Relaxed structures from a DFT study of I on As's site in Al4Sb3As (P-43m)

They can include metastable forms and reference structures, such as a clean host or a free molecule. Learned potentials proposed many of the starting structures, and made any amorphous part.

A periodic cell (Al24As5ISb18, charge +2), relaxed in r2SCAN+rVV10:
48
Lattice="-6.0351 -6.0351 6.0351 -6.0351 6.0351 6.0351 -6.0351 0 -12.0703" pbc="T T T"
Al -7.453 1.42 -7.458
Sb -8.993 -2.968 -6.095
As -6.021 0.003 -6.029
Sb -9.001 2.985 -5.984
Al -7.457 -1.426 -4.582
Al -10.618 1.42 -4.594
Al -4.597 1.469 -4.608
Al -10.353 -4.323 -4.332
Sb -3.066 -0.05 -3.07
Sb -15.036 0.059 -3.059
Sb -12.117 -2.968 -2.969
Sb -6.039 -3.018 -3.026
Sb -9.052 -0.009 -3.026
Sb -12.012 2.984 -2.98
Al -4.637 -1.433 -1.451
Al -7.498 1.464 -1.473
Al -10.603 -1.428 -1.426
Al -13.464 1.419 -1.414
Al -10.62 4.601 -1.411
Sb -9.051 -3.019 -0.005
As -12.03 0.009 0.025
As -6.07 0.008 -0.034
Sb -9.051 3.015 -0.005
Al -13.461 -1.436 1.441
Al -7.496 -1.429 1.415
Al -4.633 1.419 1.402
Al -7.481 4.6 1.4
Al -10.602 1.466 1.465
Al -1.704 -1.701 1.692
Sb -12.063 -3.02 3.017
Sb -5.988 -2.97 2.96
Sb -9.048 -0.01 3.014
Sb -3.066 0.057 3.049
Sb -6.09 2.982 2.966
Sb -15.035 -0.053 3.057
Al -7.737 -4.336 4.332
Al -10.642 -1.426 4.571
Al -4.611 -1.427 4.606
Al -7.483 1.42 4.584
Al -13.503 1.468 4.599
As -12.08 0.001 6.017
As -6.034 0.014 6.031
Sb -9.105 2.981 5.974
I -6.038 6.026 6.025
Sb -9.107 -2.97 6.081
Al -10.651 1.419 7.448
Al -7.458 -1.428 7.454
Al -10.372 -1.691 10.372

A periodic cell (Al24As5ISb18), relaxed in r2SCAN+rVV10 with forces of up to 0.17 eV/Å left:
48
Lattice="-6.0351 -6.0351 6.0351 -6.0351 6.0351 6.0351 -6.0351 0 -12.0703" pbc="T T T"
Al -10.644 -1.439 -7.453
Al -7.411 1.49 -7.53
As -5.993 0.068 -6.088
Sb -9.143 -3.048 -6.027
Sb -8.975 2.985 -6
Al -7.472 -1.419 -4.739
Al -13.462 -1.43 -4.597
Al -10.611 1.446 -4.588
Al -9.363 -3.353 -3.345
Sb -12.043 -3.048 -3.111
Sb -3.083 -0.059 -3.096
Sb -6.151 -3.03 -3.034
Sb -9.079 -0.064 -3.049
Sb -15.019 0.042 -3.033
Sb -12.04 2.998 -2.98
Sb -6.04 3.008 -3.04
Al -4.679 -1.456 -1.492
Al -7.529 1.439 -1.504
Al -10.599 4.634 -1.453
Al -10.758 -1.418 -1.438
Al -13.524 1.503 -1.366
Sb -9.058 -3.017 -0.11
As -6.066 0.007 -0.045
Sb -9.077 3.005 -0.023
As -12.089 0.076 0.055
Al -10.611 -4.532 1.387
Al -7.519 -1.446 1.375
Al -4.608 1.393 1.403
Al -7.486 4.542 1.422
Al -13.499 -1.392 1.474
Al -10.64 1.493 1.486
Sb -6.035 -2.987 2.966
Sb -15.125 0.006 2.977
Sb -9.076 -0.034 2.997
Sb -3.048 0.027 3.047
Sb -6.078 2.937 2.977
Al -7.685 -4.458 4.382
Al -4.359 4.341 4.354
Al -10.623 -1.487 4.584
Al -13.49 1.307 4.618
Al -7.513 1.396 4.578
As -6.042 0.031 6.024
Sb -9.149 2.962 5.967
I -6.045 5.985 6
Sb -9.061 -3.009 6.075
As -12.03 -0.09 6.081
Al -10.65 1.385 7.492
Al -7.714 4.356 7.65

A periodic cell (Al24As5ISb18, charge +1, atomic moments summing to 0.3 μB), relaxed in r2SCAN+rVV10 with forces of up to 0.10 eV/Å left:
48
Lattice="-6.0351 -6.0351 6.0351 -6.0351 6.0351 6.0351 -6.0351 0 -12.0703" pbc="T T T"
Al -7.442 1.432 -7.49
Sb -9.039 -2.98 -6.103
As -6 0.045 -6.043
Sb -8.994 2.987 -6.007
Al -7.465 -1.416 -4.662
Al -10.611 1.444 -4.587
Al -4.577 1.497 -4.62
Al -9.66 -3.637 -3.643
Sb -3.075 -0.057 -3.088
Sb -12.115 -2.978 -3.005
Sb -6.096 -3.025 -3.027
Sb -15.036 0.03 -3.04
Sb -9.068 -0.03 -3.04
Sb -12.043 2.989 -2.983
Sb -6.038 3.015 -3.027
Al -4.658 -1.446 -1.475
Al -7.514 1.448 -1.488
Al -10.68 -1.415 -1.426
Al -13.489 1.433 -1.395
Al -10.632 4.613 -1.426
Sb -9.046 -3.015 -0.053
As -6.061 0.01 -0.039
Sb -9.065 3.012 -0.02
As -12.045 0.049 0.053
Al -13.476 -1.419 1.442
Al -7.505 -1.433 1.395
Al -4.612 1.411 1.402
Al -7.482 4.569 1.407
Al -10.611 1.49 1.487
Sb -6.025 -2.986 2.966
Sb -15.065 -0.061 3.037
Sb -9.062 -0.022 3.009
Sb -3.054 0.027 3.035
Sb -6.082 2.957 2.967
Al -7.695 -4.432 4.367
Al -4.39 4.36 4.368
Al -10.636 -1.455 4.581
Al -4.627 -1.429 4.6
Al -13.498 1.372 4.609
Al -7.5 1.412 4.577
As -6.036 0.029 6.028
Sb -9.129 2.97 5.97
I -6.04 6.004 6.011
Sb -9.075 -2.999 6.062
As -12.045 -0.033 6.062
Al -7.448 -1.427 7.449
Al -10.639 1.41 7.484
Al -7.706 4.36 7.653

A periodic cell (Al24As5ISb18, charge +1, atomic moments summing to 0.3 μB), relaxed in r2SCAN+rVV10:
48
Lattice="-6.0351 -6.0351 6.0351 -6.0351 6.0351 6.0351 -6.0351 0 -12.0703" pbc="T T T"
Al -8.395 -2.337 -9.698
Sb -9.071 0.098 -9.024
Al -10.632 -1.339 -7.451
Al -7.435 1.443 -7.454
Sb -8.973 -2.939 -6.111
I -12.048 -5.993 -6.038
As -12.092 0.032 -5.991
As -6.01 0.025 -6.007
Sb -9.006 3.005 -5.996
Al -13.51 -1.414 -4.568
Al -7.451 -1.419 -4.569
Al -10.63 1.453 -4.581
Al -4.574 1.478 -4.588
Al -10.388 -4.332 -4.422
Sb -12.078 -2.96 -2.97
Sb -6.019 -3.006 -3.01
Sb -9.05 0.011 -3.022
Sb -3.029 -0.008 -3.033
Sb -15.03 0.109 -3.044
Sb -12 3.016 -2.971
Sb -6.019 3.013 -2.999
Al -16.421 -1.604 -1.663
Al -7.498 1.47 -1.455
Al -10.58 -1.424 -1.409
Al -4.618 -1.405 -1.434
Al -13.39 1.425 -1.388
Al -10.624 4.632 -1.413
Sb -9.021 -3.014 0.009
As -6.062 0.028 -0.015
Sb -9.07 3.023 -0.001
As -12.021 -0.033 0.074
Al -7.478 -1.416 1.442
Al -4.611 1.442 1.415
Al -7.499 4.583 1.43
Al -13.48 -1.448 1.48
Al -10.596 1.452 1.481
Sb -5.939 -2.94 2.962
Sb -15.053 -0.005 3.043
Sb -9.023 0.015 3.042
Sb -6.059 3.008 2.995
Al -7.634 -4.333 4.371
Al -10.628 -1.423 4.578
Al -13.491 1.458 4.6
Al -7.466 1.456 4.623
As -12.104 -0.038 6.023
Sb -9.086 3.019 5.983
Sb -9.075 -2.964 6.073
Al -10.65 1.427 7.392

A periodic cell (Al24As5ISb18, charge +1, atomic moments summing to 0.2 μB), relaxed in r2SCAN+rVV10 with forces of up to 0.11 eV/Å left:
48
Lattice="-6.0351 -6.0351 6.0351 -6.0351 6.0351 6.0351 -6.0351 0 -12.0703" pbc="T T T"
Al -7.456 1.407 -7.467
Sb -9.018 -2.978 -6.122
As -6.028 -0.036 -6.051
Sb -8.988 2.962 -5.986
Al -7.48 -1.45 -4.604
Al -10.635 1.422 -4.615
Al -4.618 1.441 -4.629
Al -10.424 -4.332 -4.397
Sb -3.069 -0.037 -3.07
Sb -12.143 -2.972 -2.986
Sb -9.074 -0.026 -3.049
Sb -12.028 2.971 -2.99
Sb -6.048 2.996 -3.033
Al -4.651 -1.448 -1.487
Al -7.511 1.428 -1.49
Al -10.62 -1.445 -1.445
Al -13.484 1.413 -1.429
Al -10.615 4.584 -1.436
As -6.082 -0.026 -0.06
Sb -9.073 -3.035 -0.019
As -12.048 -0.009 0.006
Sb -9.061 2.992 -0.022
Al -13.475 -1.432 1.441
Al -7.515 -1.449 1.4
Al -10.622 1.439 1.444
Al -4.661 1.411 1.373
Al -7.512 4.602 1.382
Al -1.749 -1.736 1.706
Sb -6.001 -2.981 2.944
Sb -6.12 2.966 2.928
Sb -15.072 -0.036 3.018
Sb -9.063 -0.025 2.998
Sb -3.086 0.067 3.031
Sb -12.094 2.996 2.987
Al -4.279 4.24 4.255
Al -7.723 -4.341 4.357
Al -10.659 -1.444 4.555
Al -4.621 -1.426 4.577
Al -13.527 1.449 4.581
Al -7.5 1.423 4.565
I -6.051 -6.03 6.01
As -12.104 -0.016 5.996
As -6.047 0.025 6.006
Sb -9.129 2.97 5.955
Sb -9.126 -2.973 6.075
Al -7.473 -1.425 7.435
Al -10.671 1.411 7.427
Sb -9.018 0.053 8.991

A periodic cell (Al24As5ISb18), relaxed in r2SCAN+rVV10 with forces of up to 0.16 eV/Å left:
48
Lattice="-6.0351 -6.0351 6.0351 -6.0351 6.0351 6.0351 -6.0351 0 -12.0703" pbc="T T T"
Al -7.489 1.406 -7.502
Sb -9.002 -2.956 -6.191
As -6.032 -0.003 -6.053
Sb -9.032 2.982 -6.024
Al -7.474 -1.454 -4.62
Al -4.592 1.432 -4.628
Al -10.671 1.47 -4.562
Al -10.406 -4.338 -4.474
Sb -9.067 -0.02 -3.056
Sb -3.046 -0.041 -3.066
Sb -12.093 3.076 -3.064
Sb -12.104 -2.988 -3.003
Sb -6.037 2.972 -3.041
Al -4.628 -1.452 -1.45
Al -7.513 1.431 -1.483
Al -10.662 4.585 -1.463
Al -10.578 -1.476 -1.437
Al -13.351 1.411 -1.422
Sb -9.016 -3.058 -0.013
As -6.071 0.004 -0.04
Sb -9.094 2.993 -0.041
As -12.005 -0.085 0.05
Al -13.495 -1.475 1.445
Al -7.473 -1.449 1.424
Al -4.61 1.404 1.42
Al -7.516 4.556 1.384
Al -10.597 1.405 1.456
Al -2.678 -2.64 2.636
Sb -5.904 -2.963 2.939
Sb -15.083 -0.032 2.998
Sb -9.023 -0.014 3.025
Sb -3.022 0.011 2.986
Sb -12.067 2.996 2.984
Sb -6.084 2.986 2.967
Al -7.64 -4.346 4.326
Al -10.635 -1.475 4.535
Al -13.508 1.411 4.548
Al -4.655 -1.289 4.628
Al -7.522 1.483 4.627
I -6.038 -6.003 6.002
As -12.123 -0.089 5.954
Sb -9.043 3.088 6.018
Sb -9.081 -2.998 6.052
As -6.11 0.074 6.092
Al -10.661 1.414 7.299
Al -7.507 -1.418 7.489
Sb -9.021 0.133 9.001
Al -10.395 -1.623 10.363

A periodic cell (Al24As5ISb18), relaxed in r2SCAN+rVV10 with forces of up to 0.11 eV/Å left:
48
Lattice="-6.0351 -6.0351 6.0351 -6.0351 6.0351 6.0351 -6.0351 0 -12.0703" pbc="T T T"
Al -7.441 1.41 -7.457
Sb -8.998 -2.941 -6.125
As -5.992 -0.024 -6.036
Sb -9.005 2.962 -5.988
Al -7.461 -1.429 -4.595
Al -10.671 1.444 -4.598
Al -4.582 1.443 -4.611
Al -10.491 -4.348 -4.498
Sb -12.109 -2.951 -2.981
Sb -9.065 0.004 -3.047
Sb -3.016 0.006 -3.035
Sb -12.039 3.046 -3.04
Sb -6.039 2.999 -3.039
Al -4.603 -1.44 -1.473
Al -7.501 1.445 -1.48
Al -10.619 4.593 -1.461
Al -10.586 -1.443 -1.434
Al -13.37 1.452 -1.394
As -6.067 -0.018 -0.07
Sb -9.035 -3.038 -0.015
Sb -9.064 3.013 -0.025
As -12.013 -0.046 0.051
Al -13.497 -1.441 1.446
Al -7.492 -1.429 1.409
Al -4.642 1.406 1.387
Al -7.507 4.591 1.406
Al -10.596 1.437 1.456
Sb -5.962 -2.945 2.941
Sb -6.107 2.966 2.95
Sb -15.096 0.006 2.984
Sb -9.029 0.004 3.02
Sb -3.009 0.056 2.987
Sb -12.062 3.011 2.994
Al -7.6 -4.348 4.43
Al -10.642 -1.444 4.542
Al -13.521 1.437 4.55
Al -4.598 -1.327 4.579
Al -7.481 1.45 4.626
I -6.046 -5.934 6.024
As -12.13 -0.053 5.966
Sb -9.057 3.044 5.983
Sb -9.102 -2.956 6.066
As -6.068 0.016 6.055
Al -10.692 1.447 7.321
Al -7.526 -1.373 7.515
Al -8.59 3.482 8.562
Sb -9.026 0.215 9.012
Al -9.878 -2.113 9.858

A periodic cell (Al24As5ISb18, charge +1, atomic moments summing to 0.2 μB), relaxed in r2SCAN+rVV10:
48
Lattice="-6.0351 -6.0351 6.0351 -6.0351 6.0351 6.0351 -6.0351 0 -12.0703" pbc="T T T"
Al -10.359 4.315 -7.74
Al -7.451 1.417 -7.46
Sb -8.995 -2.962 -6.106
As -6.014 -0.009 -6.035
Sb -8.983 2.982 -5.985
Al -7.459 -1.43 -4.589
Al -10.613 1.439 -4.593
Al -4.596 1.458 -4.613
Al -10.366 -4.301 -4.345
Sb -3.055 -0.035 -3.061
Sb -15.039 0.055 -3.054
Sb -12.124 -2.964 -2.969
Sb -9.056 -0.016 -3.03
Sb -12.011 2.983 -2.969
Sb -6.028 3.01 -3.016
Al -4.638 -1.43 -1.466
Al -7.495 1.446 -1.475
Al -10.61 -1.429 -1.425
Al -13.468 1.423 -1.414
Al -10.605 4.599 -1.412
Sb -9.054 -3.016 -0.004
As -12.037 0.002 0.027
As -6.063 0 -0.038
Sb -9.052 2.999 -0.001
Al -7.492 -1.431 1.415
Al -4.633 1.422 1.403
Al -7.492 4.6 1.401
Al -13.462 -1.431 1.453
Al -10.611 1.448 1.469
Sb -5.98 -2.967 2.958
Sb -15.045 -0.035 3.046
Sb -9.045 -0.016 3.017
Sb -3.065 0.055 3.045
Sb -12.081 3.011 3.009
Sb -6.089 2.983 2.957
Al -7.726 -4.314 4.344
Al -10.641 -1.431 4.577
Al -4.612 -1.417 4.605
Al -7.484 1.437 4.58
Al -13.508 1.456 4.606
I -6.036 -6.021 6.031
As -12.084 -0.009 6.022
As -6.034 0.041 6.031
Sb -9.116 2.981 5.97
Sb -9.106 -2.966 6.091
Al -10.648 1.418 7.449
Al -7.456 -1.418 7.454
Al -7.749 4.308 7.737

A periodic cell (Al48As11ISb36, charge +2), relaxed in r2SCAN+rVV10:
96
Lattice="6.0351 12.0703 6.0351 6.0351 6.0351 -12.0703 -6.0351 12.0703 -6.0351" pbc="T T T"
Sb 0.047 15.037 -15.039
Al 1.439 16.663 -13.473
As 0.008 12.075 -12.065
Sb -3.014 15.091 -12.071
Sb 3.022 15.088 -12.063
Sb 3.012 21.117 -12.07
Sb 2.971 9.101 -12.022
As -0.001 18.1 -12.043
Al 4.598 10.666 -10.63
Al 1.454 13.519 -10.619
Al -1.452 16.647 -10.606
Al 4.586 16.662 -10.618
Al 1.453 19.557 -10.609
Al 4.58 22.679 -10.62
Sb 0 9.056 -9.05
Sb -2.968 12.118 -9.103
Sb 3.019 12.075 -9.05
Sb 0.009 15.085 -9.052
Sb 6.026 15.086 -9.054
Sb 3.019 18.104 -9.054
Sb 6.033 21.119 -9.052
Sb 3.02 24.138 -9.06
Sb 2.968 6.083 -9.003
Sb 5.988 9.101 -9.001
Al 1.465 10.612 -7.489
Al -1.402 13.505 -7.474
Al 4.584 13.521 -7.479
Al 1.459 16.652 -7.488
Al 7.437 16.665 -7.474
Al 4.573 19.559 -7.49
Al 1.451 22.688 -7.497
Al 7.456 22.713 -7.496
Al 4.573 25.559 -7.46
Al 4.597 7.471 -7.438
Al 7.488 10.65 -7.447
Sb 8.998 15.034 -6.082
Sb -2.964 15.137 -6.084
As 0.012 18.104 -6.057
As 0.006 6.04 -6.027
Sb -2.968 9.002 -5.988
Sb 3.018 9.05 -6.028
As 0.029 12.065 -6.036
As 6.014 12.068 -6.025
Sb 3.017 15.086 -6.038
As 6.009 18.105 -6.036
Sb 3.014 21.13 -6.04
Al 1.453 7.483 -4.582
Al -1.4 10.628 -4.596
Al 4.583 10.616 -4.577
Al 1.463 13.521 -4.582
Al 7.449 13.492 -4.571
Al -1.411 16.686 -4.583
Al 4.573 16.652 -4.585
Al 1.464 19.527 -4.62
Al 7.44 19.541 -4.599
Al 4.612 22.68 -4.615
Al -4.314 13.788 -4.316
Al 10.353 16.389 -4.322
Sb 0.049 3.066 -3.064
Sb -0.045 21.071 -3.07
Sb -3.012 6.032 -3.013
Sb 3.022 6.039 -3.017
Sb 0.01 9.052 -3.014
Sb 6.034 9.051 -3.019
Sb -2.968 12.019 -2.969
Sb 3.018 12.068 -3.018
Sb 0.001 15.083 -3.024
Sb 6.03 15.095 -3.02
Sb 3.012 18.103 -3.016
Al 1.712 22.427 -1.713
Al -1.453 7.497 -1.454
Al 4.593 7.485 -1.452
Al 4.58 13.523 -1.461
Al 1.451 16.645 -1.455
Al 4.61 19.525 -1.462
Al 1.441 4.63 -1.437
Al 1.454 10.627 -1.449
Al -1.423 13.529 -1.424
Al 7.455 16.645 -1.423
Al -1.442 19.511 -1.443
I 0.001 -0.001 -0.001
As 0.003 6.062 0.002
Sb 3.019 9.05 -0.01
As 0 12.059 -0.001
As 6.035 12.069 -0.026
Sb 3.018 15.084 -0.003
As -0.002 18.079 -0.002
Al 4.596 10.629 1.403
Al 1.422 13.527 1.421
Al 7.472 13.507 1.405
Al 4.575 16.678 1.421
Al 1.438 19.508 1.438
Al 1.458 7.499 1.457
Sb 3.012 6.027 3.012
Sb 2.967 12.02 2.967
Al 4.322 13.778 4.322

A periodic cell (Al48As11ISb36), relaxed in r2SCAN+rVV10:
96
Lattice="6.0351 12.0703 6.0351 6.0351 6.0351 -12.0703 -6.0351 12.0703 -6.0351" pbc="T T T"
Sb 3.008 12.116 -15.079
Sb 0.007 15.173 -15.138
Al 1.419 16.674 -13.514
Al 4.577 25.612 -13.489
Sb 3.022 15.136 -12.07
As 0.008 18.138 -12.062
Sb 3.026 21.165 -12.082
Sb 3.003 9.102 -12.037
As 0.042 12.072 -12.042
Al 4.611 10.682 -10.64
Al 1.473 13.541 -10.629
Al -1.452 16.68 -10.634
Al 4.599 16.695 -10.626
Al 1.46 19.593 -10.632
Al 4.584 22.735 -10.617
Al 7.447 25.616 -10.607
Sb 3.063 6.067 -9.093
Sb 0.01 9.072 -9.052
Sb 3.03 12.103 -9.065
Sb -2.953 12.158 -9.127
Sb 0.028 15.128 -9.074
Sb 6.046 15.13 -9.057
Sb 3.036 18.152 -9.065
Sb 6.051 21.168 -9.059
Sb 3.045 24.241 -9.077
Sb 6.003 9.1 -9.03
Al 4.571 7.477 -7.474
Al 1.471 10.641 -7.499
Al 7.486 10.661 -7.49
Al 4.596 13.54 -7.503
Al -1.393 13.552 -7.496
Al 1.476 16.693 -7.502
Al 7.485 16.674 -7.454
Al 4.605 19.594 -7.492
Al 7.49 22.732 -7.476
Al 1.492 22.756 -7.524
Al 4.698 25.617 -7.49
Sb 3.048 3.075 -6.117
As 6 12.061 -6.07
Sb 3.039 15.122 -6.053
Sb -2.949 15.179 -6.088
As 0.032 18.148 -6.063
Sb 3.039 21.179 -6.056
As -0.036 6.108 -5.993
Sb -2.994 9.064 -5.999
Sb 3.016 9.07 -6.037
As 0.034 12.103 -6.047
Sb 9.098 15.159 -6.044
As 6.035 18.138 -6.04
Al 7.48 13.54 -4.695
Al 1.435 7.534 -4.58
Al 4.58 10.638 -4.606
Al -1.413 10.673 -4.6
Al 1.48 13.556 -4.598
Al -1.4 16.726 -4.591
Al 4.604 16.679 -4.582
Al 7.484 19.547 -4.571
Al 1.484 19.584 -4.625
Al 4.635 22.705 -4.602
Al -4.368 13.76 -4.418
Al 9.424 15.492 -3.392
Sb 0.061 3.11 -3.088
Sb -0.024 21.114 -3.063
Sb 3.035 6.09 -3.034
Sb 0.017 9.113 -3.008
Sb 6.06 9.108 -3.033
Sb -2.98 12.076 -2.984
Sb 3.048 12.113 -3.028
Sb 0.022 15.122 -3.034
Sb 6.113 15.143 -3.041
Sb 3.031 18.145 -3.026
Al 1.675 22.543 -1.683
Al 1.459 4.671 -1.456
Al -1.452 7.541 -1.458
Al 4.618 7.532 -1.47
Al 4.625 13.588 -1.489
Al 1.467 16.691 -1.456
Al 1.473 10.683 -1.449
Al -1.42 13.57 -1.441
Al 7.475 16.799 -1.44
Al 4.597 19.586 -1.444
I 0.021 0.038 -0.023
As 0.013 6.1 -0.008
Sb 3.042 9.093 -0.018
As 0.012 12.11 -0.001
As 6.06 12.119 -0.037
Sb 3.043 15.122 -0.012
As 0.011 18.123 -0.009
Al 4.621 10.676 1.405
Al 1.449 13.569 1.426
Al 7.516 13.58 1.372
Al 4.563 16.731 1.441
Al 1.473 7.538 1.451
Sb 3.032 6.068 3.009
Sb 2.996 12.067 2.976
Al 4.42 13.765 4.36

A periodic cell (Al48As11ISb36, charge +1, atomic moments summing to 0.3 μB), relaxed in r2SCAN+rVV10:
96
Lattice="6.0351 12.0703 6.0351 6.0351 6.0351 -12.0703 -6.0351 12.0703 -6.0351" pbc="T T T"
Sb 0.073 15.079 -15.064
Al 1.445 16.693 -13.495
Sb 3.029 15.119 -12.079
As 0.013 18.128 -12.051
Sb 3.03 21.15 -12.085
Sb 3.007 9.106 -12.049
As 0.033 12.064 -12.046
Al 4.611 10.679 -10.641
Al 1.472 13.536 -10.632
Al -1.446 16.667 -10.627
Al 4.6 16.681 -10.632
Al 1.471 19.584 -10.625
Al 4.587 22.716 -10.621
Sb 0.014 9.062 -9.055
Sb -2.948 12.145 -9.124
Sb 3.032 12.094 -9.061
Sb 0.029 15.113 -9.07
Sb 6.047 15.115 -9.064
Sb 3.037 18.13 -9.066
Sb 6.055 21.148 -9.069
Sb 3.039 24.208 -9.078
Sb 2.995 6.12 -9.03
Sb 6.015 9.104 -9.036
Al 4.611 7.489 -7.46
Al 1.474 10.63 -7.501
Al 7.498 10.662 -7.481
Al -1.39 13.538 -7.493
Al 4.601 13.536 -7.497
Al 1.474 16.679 -7.5
Al 7.464 16.691 -7.479
Al 4.595 19.587 -7.505
Al 1.482 22.732 -7.52
Al 7.481 22.727 -7.494
Al 4.658 25.582 -7.47
Sb 3.047 3.057 -6.095
I -6.009 12.104 -6.058
As 0.037 12.088 -6.051
As 6.002 12.054 -6.054
Sb 3.037 15.11 -6.054
Sb 9.031 15.074 -6.109
Sb -2.944 15.171 -6.093
As 0.031 18.134 -6.064
Sb 3.034 21.16 -6.057
As -0.022 6.07 -6.008
Sb -2.975 9.05 -6.012
Sb 3.022 9.058 -6.042
As 6.023 18.131 -6.049
Al 7.463 13.513 -4.658
Al 1.446 7.508 -4.592
Al 4.578 10.625 -4.596
Al -1.399 10.653 -4.604
Al 1.477 13.544 -4.602
Al -1.396 16.713 -4.592
Al 4.6 16.668 -4.592
Al 1.481 19.567 -4.627
Al 7.466 19.56 -4.613
Al 4.629 22.688 -4.606
Al -4.352 13.758 -4.416
Al 9.717 15.764 -3.683
Sb 0.066 3.1 -3.086
Sb -0.018 21.113 -3.071
Sb -3.018 6.066 -3.018
Sb 3.041 6.078 -3.036
Sb 0.022 9.087 -3.016
Sb 6.056 9.086 -3.034
Sb -2.969 12.06 -2.995
Sb 3.039 12.101 -3.03
Sb 0.02 15.107 -3.037
Sb 6.086 15.123 -3.042
Sb 3.034 18.13 -3.034
Al 1.68 22.532 -1.684
Al 1.464 4.659 -1.458
Al -1.443 7.522 -1.463
Al 4.616 7.517 -1.465
Al 1.473 10.661 -1.456
Al 4.616 13.562 -1.484
Al 1.47 16.674 -1.47
Al 4.61 19.557 -1.458
Al -1.415 13.554 -1.443
Al 7.466 16.736 -1.435
Al -1.421 19.547 -1.447
As 0.018 6.084 -0.011
Sb 3.04 9.08 -0.019
As 0.013 12.088 -0.01
As 6.062 12.105 -0.039
Sb 3.037 15.108 -0.021
As 0.014 18.099 -0.014
Al 1.473 7.525 1.444
Al 4.618 10.662 1.396
Al 1.449 13.55 1.414
Al 7.51 13.556 1.38
Al 4.566 16.705 1.431
Al 1.442 19.547 1.423
Sb 3.034 6.06 3.003
Sb 2.999 12.056 2.969
Al 4.42 13.757 4.352

A periodic cell (Al48As11ISb36), relaxed in r2SCAN+rVV10:
96
Lattice="6.0351 12.0703 6.0351 6.0351 6.0351 -12.0703 -6.0351 12.0703 -6.0351" pbc="T T T"
Sb 0.027 15.19 -15.157
Sb 3.012 12.111 -15.075
Sb 3.054 18.111 -15.041
Al 1.413 16.684 -13.506
Al 4.59 25.612 -13.488
As 0.014 12.095 -12.052
Sb 3.02 15.136 -12.065
As 0.004 18.146 -12.051
Sb 3.028 21.167 -12.068
Sb 3 9.108 -12.037
Al 4.606 10.687 -10.634
Al 1.459 13.545 -10.634
Al -1.457 16.69 -10.626
Al 4.6 16.7 -10.618
Al 1.457 19.599 -10.622
Al 4.589 22.737 -10.604
Al 7.461 25.62 -10.609
Sb 3.074 6.092 -9.093
Sb 0.007 9.074 -9.05
Sb 3.025 12.11 -9.057
Sb -2.957 12.16 -9.117
Sb 0.02 15.126 -9.068
Sb 3.031 18.151 -9.051
Sb 3.037 24.223 -9.068
Sb 6.007 9.111 -9.018
Sb 6.044 15.131 -9.039
Sb 6.055 21.166 -9.044
Al 4.574 7.492 -7.465
Al 1.463 10.646 -7.495
Al 7.487 10.674 -7.473
Al 4.599 13.541 -7.486
Al -1.401 13.557 -7.487
Al 1.469 16.692 -7.49
Al 4.603 19.598 -7.484
Al 1.485 22.75 -7.512
Al 7.479 22.751 -7.469
Al 4.668 25.662 -7.522
Al 7.486 16.68 -7.438
Sb 3.042 3.074 -6.094
Sb -2.956 15.18 -6.077
As -0.03 6.104 -5.997
Sb -2.982 9.067 -5.994
Sb 3.015 9.076 -6.029
As 0.031 12.109 -6.038
As 6.01 12.073 -6.046
Sb 3.04 15.121 -6.04
Sb 9.118 15.162 -6.047
As 6.032 18.141 -6.028
As 0.034 18.155 -6.049
Sb 3.041 21.178 -6.047
Al 7.499 13.569 -4.671
Al 1.43 7.537 -4.581
Al 4.581 10.649 -4.598
Al -1.414 10.678 -4.591
Al 1.472 13.564 -4.587
Al -1.401 16.728 -4.585
Al 4.606 16.683 -4.573
Al 1.488 19.59 -4.61
Al 7.482 19.56 -4.569
Al 4.631 22.721 -4.599
Al -4.369 13.767 -4.402
Al 9.452 15.53 -3.41
Sb 0.059 3.111 -3.076
Sb -0.023 21.116 -3.056
Sb 3.03 6.097 -3.024
Sb 0.016 9.111 -2.999
Sb 6.053 9.104 -3.023
Sb 3.044 12.117 -3.018
Sb 0.02 15.127 -3.018
Sb 6.102 15.14 -3.024
Sb 3.035 18.141 -3.014
Al 1.666 22.552 -1.663
Al -1.453 7.541 -1.453
Al 4.611 7.536 -1.455
Al 4.619 13.589 -1.476
Al 7.494 16.797 -1.454
Al 1.454 4.674 -1.447
Al 1.471 10.688 -1.44
Al -1.421 13.574 -1.43
Al 1.468 16.694 -1.443
Al 4.601 19.592 -1.445
I 0.014 0.049 -0.01
As 0.01 6.101 0.002
Sb 3.038 9.094 0
As 0.015 12.116 0.011
As 6.061 12.12 -0.027
Sb 3.046 15.124 0.001
As 0.014 18.122 0.005
Al 4.621 10.681 1.415
Al 1.456 13.573 1.44
Al 7.513 13.583 1.386
Al 4.571 16.736 1.444
Al 1.467 7.539 1.462
Sb 3.036 6.069 3.017
Sb 2.996 12.065 2.994
Al 4.415 13.773 4.365

A periodic cell (Al24As5ISb18, charge +1, atomic moments summing to 0.2 μB), relaxed in r2SCAN+rVV10 with forces of up to 0.10 eV/Å left:
48
Lattice="-6.0351 -6.0351 6.0351 -6.0351 6.0351 6.0351 -6.0351 0 -12.0703" pbc="T T T"
Al -7.44 1.431 -7.479
Sb -9.007 -2.962 -6.14
As -6.004 0.036 -6.034
Sb -8.996 2.989 -6.009
Al -7.471 -1.426 -4.637
Al -10.606 1.441 -4.593
Al -4.578 1.499 -4.623
Al -9.822 -3.793 -3.814
Sb -3.074 -0.047 -3.084
Sb -12.139 -2.951 -2.99
Sb -6.091 -3.014 -3.022
Sb -15.044 0.047 -3.05
Sb -9.061 -0.024 -3.038
Sb -12.029 2.993 -2.989
Al -4.65 -1.44 -1.471
Al -7.512 1.46 -1.488
Al -10.654 -1.419 -1.437
Al -13.468 1.424 -1.411
Al -10.631 4.602 -1.414
Sb -9.049 -3.008 -0.052
As -12.035 0.039 0.048
As -6.072 0.006 -0.041
Sb -9.063 3.009 -0.009
Al -13.47 -1.43 1.434
Al -7.513 -1.432 1.405
Al -4.616 1.412 1.384
Al -7.489 4.58 1.408
Al -10.621 1.492 1.487
Sb -12.066 -3.016 3.008
Sb -6.013 -2.983 2.963
Sb -9.061 -0.007 3.01
Sb -3.055 0.047 3.035
Sb -6.077 2.962 2.953
Sb -15.044 -0.081 3.057
Al -4.375 4.355 4.349
Al -7.674 -4.433 4.361
Al -10.634 -1.444 4.578
Al -4.626 -1.418 4.588
Al -13.507 1.408 4.601
Al -7.49 1.42 4.575
Sb -9.076 -3.002 6.046
As -12.063 -0.03 6.047
As -6.036 0.028 6.029
Sb -9.126 2.967 5.968
I -6.073 5.98 6.012
Al -7.469 -1.421 7.436
Al -10.652 1.409 7.464
Al -7.738 4.339 7.686
